DFT results

Q: What does HSE06 give for Pd on the Mg site in B1 MgO (charge +1, spin 1/2, about D4h symmetry, nucleus: Mg with 6 O at 2.07 to 2.15 Å, 3.01 Å from the atom with the most spin, mean of 8 alike) (remark: the isotropic part lacks core polarization)?
A: The A_iso(²⁵Mg) is 0.58 MHz and the anisotropic ²⁵Mg hyperfine coupling constant b (A∥ = a + 2b) is -0.12 MHz.

Task: estimate the r²SCAN on HSE06 geometries result for Mg on Al's site next to Y on Al's site in wurtzite AlN in P63mc (charge +1, spin 1, about C1 symmetry, nucleus: Mg with 4 N at 1.96 to 2.11 Å, part of the defect, 2.1 Å from the atom with the most spin) (remark: the isotropic part lacks core polarization).
Answer: A_iso(²⁵Mg) 3.88 MHz and anisotropic ²⁵Mg hyperfine coupling constant b (A∥ = a + 2b) -1.21 MHz

Q: What does r²SCAN on HSE06 geometries give for a complex of C on the O site and Mg on the Hf site in HfZrO4 in No. 7 (polar orthorhombic phase, Hf and Zr in alternate (001) planes, charge -1, spin 1/2, on the O site with 2 Hf and 1 Zr at a mean 2.11 Å, about C1 symmetry, nucleus: Mg with 6 O at 1.96 to 2.44 Å and 1 C at 2.33 Å, part of the defect, 2.33 Å from the atom with the most spin) (remark: the isotropic part lacks core polarization)?
A: The A_iso(²⁵Mg) is 2.29 MHz and the anisotropic ²⁵Mg hyperfine coupling constant b (A∥ = a + 2b) is -0.46 MHz.

Task: estimate the HSE06 result for Ge on Al's site next to Mg on Al's site in alpha-Al2O3 in R-3c (charge -1, spin 1/2, about C3 symmetry, nucleus: Mg with 6 O at 1.95 to 2.11 Å, part of the defect, 2.72 Å from the atom with the most spin) (remark: this charge is never the stable one; the isotropic part lacks core polarization).
Answer: A_iso(²⁵Mg) 0.39 MHz and anisotropic ²⁵Mg hyperfine coupling constant b (A∥ = a + 2b) -0.11 MHz

Q: What does r²SCAN on HSE06 geometries give for B on Si's site next to Mg on Si's site in 4H-SiC in P63mc (4H polytype, charge +1, spin 1, on the quasi-cubic site of Si and the quasi-cubic site of Si, about C1 symmetry, nucleus: Mg with 4 C at 2.15 to 2.29 Å, part of the defect, 2.15 Å from the atom with the most spin) (remark: the isotropic part lacks core polarization)?
A: The A_iso(²⁵Mg) is 9.03 MHz and the anisotropic ²⁵Mg hyperfine coupling constant b (A∥ = a + 2b) is 1.20 MHz.